Calculated properties

When Mg4Se3S (R3m) (element: Se) is calculated with r2SCAN, the mean screening shift of the Se 3d5/2 core level is 1.38 eV.